DFT results

r2SCAN meta-GGA gives a film of crystalline Ti₃ZrC₄ on amorphous Al₂O₃, with 4.5 interfacial O atoms per nm² (remark: a learned potential made the glass; this method failed its lab check) an effective metal work function of 3.974 eV. r2SCAN meta-GGA gives crystalline Zr3ScC4 on amorphous HfO2 with 7 O/nm² between them (remark: a learned potential made the glass; this method failed its lab check) an effective metal work function of 4.073 eV. r2SCAN meta-GGA gives a film of crystalline Al₃Mo on amorphous HfSiO₄ (remark: a learned potential made the glass; this method failed its lab check) an effective metal work function of 4.116 eV. r2SCAN meta-GGA gives a film of crystalline Mo₃Ti on amorphous HfO₂ (remark: a learned potential made the glass; this method failed its lab check) an effective metal work function of 3.878 eV. r2SCAN meta-GGA gives a film of TaY on amorphous ZrO₂ (remark: a learned potential made the glass; this method failed a lab check: effective work function on HfO₂) an effective metal work function of 3.519 eV. r2SCAN meta-GGA predicts that largely disordered TaY on amorphous Al2O3 with 2 O/nm² between them (remark: a learned potential made the glass; this method failed its lab check) has an effective metal work function of 3.133 eV. r2SCAN meta-GGA predicts that crystalline Zr on amorphous Al2O3 (remark: a learned potential made the glass; this method failed its lab check) has an effective metal work function of 3.602 eV. r2SCAN meta-GGA gives crystalline Nb3TaC4 on amorphous HfO2 with 2 O/nm² between them (remark: a learned potential made the glass; this method failed its lab check) an effective metal work function of 4.930 eV. r2SCAN meta-GGA predicts that a film of AlSi on amorphous Al₂O₃ (remark: a learned potential made the glass; this method failed a lab check: effective work function on HfO₂) has an effective metal work function of 3.846 eV. r2SCAN meta-GGA predicts that a film of crystalline NbPt on amorphous Al₂O₃ (remark: a learned potential made the glass; this method failed its lab check) has an effective metal work function of 4.459 eV. r2SCAN meta-GGA gives a film of crystalline W₃Cr on amorphous Al₂O₃, with 7 interfacial O atoms per nm² (remark: a learned potential made the glass; this method failed its lab check) an effective metal work function of 4.651 eV. r2SCAN meta-GGA predicts that crystalline Ta3NbC4 on amorphous ZrO2 with 2 O/nm² between them (remark: a learned potential made the glass; this method failed its lab check) has an effective metal work function of 4.352 eV. r2SCAN meta-GGA predicts that a film of crystalline MoTaN₂ on amorphous ZrO₂ (remark: a learned potential made the glass; this method failed its lab check) has an effective metal work function of 3.894 eV. r2SCAN meta-GGA gives Ti3Fe on amorphous Al2O3 (remark: a learned potential made the glass; this method failed a lab check: effective work function on HfO₂) an effective metal work function of 3.754 eV. r2SCAN meta-GGA predicts that Mo3Pb on amorphous HfO2 (remark: a learned potential made the glass; this method failed a lab check: effective work function on HfO₂) has an effective metal work function of 4.252 eV. r2SCAN meta-GGA gives a film of crystalline Nb₃TaC₄ on amorphous Al₂O₃, with 2 interfacial O atoms per nm² (remark: a learned potential made the glass; this method failed its lab check) an effective metal work function of 4.980 eV. r2SCAN meta-GGA predicts that a film of crystalline Ta₃Tc on amorphous ZrO₂, with 2 interfacial O atoms per nm² (remark: a learned potential made the glass; this method failed its lab check) has an effective metal work function of 3.885 eV. r2SCAN meta-GGA gives a film of crystalline Ta₃Ni on amorphous HfO₂, with 4.5 interfacial O atoms per nm² (remark: a learned potential made the glass; this method failed its lab check) an effective metal work function of 3.961 eV. r2SCAN meta-GGA predicts that a film of IrZr on amorphous Al₂O₃ (remark: a learned potential made the glass; this method failed a lab check: effective work function on HfO₂) has an effective metal work function of 3.705 eV. r2SCAN meta-GGA predicts that a film of RhRu on amorphous HfO₂ (remark: a learned potential made the glass; this method failed a lab check: effective work function on HfO₂) has an effective metal work function of 4.508 eV. r2SCAN meta-GGA predicts that Co3Os on amorphous HfSiO4 (remark: a learned potential made the glass; this method failed a lab check: effective work function on HfO₂) has an effective metal work function of 4.476 eV. r2SCAN meta-GGA predicts that a film of crystalline Pd on amorphous Al₂O₃, with 4.5 interfacial O atoms per nm² (remark: a learned potential made the glass; this method failed its lab check) has an effective metal work function of 6.151 eV. r2SCAN meta-GGA predicts that a film of largely disordered VZr on amorphous Al₂O₃, with 2 interfacial O atoms per nm² (remark: a learned potential made the glass; this method failed its lab check) has an effective metal work function of 3.555 eV. r2SCAN meta-GGA predicts that a film of largely disordered Y on amorphous ZrO₂ (remark: a learned potential made the glass; this method failed its lab check) has an effective metal work function of 3.340 eV. r2SCAN meta-GGA predicts that a film of IrNb on amorphous SiO₂ (remark: a learned potential made the glass) has an effective metal work function of 3.990 eV and an electrode work function (WF) after interface cleavage of 3.985 eV. r2SCAN meta-GGA predicts that crystalline Zr3HfC4 on amorphous ZrO2 with 4.5 O/nm² between them (remark: a learned potential made the glass; this method failed its lab check) has an effective metal work function of 3.541 eV. r2SCAN meta-GGA predicts that largely disordered Ba on amorphous ZrO2 (remark: a learned potential made the glass; this method failed its lab check) has an effective metal work function of 3.609 eV. r2SCAN meta-GGA gives largely disordered LaMo on amorphous ZrO2 with 2 O/nm² between them (remark: a learned potential made the glass; this method failed its lab check) an effective metal work function of 3.320 eV. r2SCAN meta-GGA predicts that largely disordered ScSr on amorphous Al2O3 with 7 O/nm² between them (remark: a learned potential made the glass; this method failed its lab check) has an effective metal work function of 3.139 eV. r2SCAN meta-GGA predicts that a film of AlSi on amorphous HfSiO₄ (remark: a learned potential made the glass; this method failed a lab check: effective work function on HfO₂) has an effective metal work function of 3.911 eV. r2SCAN meta-GGA gives a film of crystalline ScZrC₂ on amorphous ZrO₂, with 7 interfacial O atoms per nm² (remark: a learned potential made the glass; this method failed its lab check) an effective metal work function of 4.649 eV. r2SCAN meta-GGA gives a film of Ni₃Mn on amorphous HfSiO₄ (remark: a learned potential made the glass; this method failed a lab check: effective work function on HfO₂) an effective metal work function of 4.624 eV.